Computed values

Within GFN1-xTB (tight binding), MoW2TaSe8 (space group No. 25) is found to have a cell volume per atom of 18.8 Å³ per atom.